DFT results

formula & space group & functional & remark & energy to give off H2 [eV per molecule] \\
\hline
NaCoH4 & Cmcm & DFT-r2SCAN & the crystal is unstable & -0.56 \\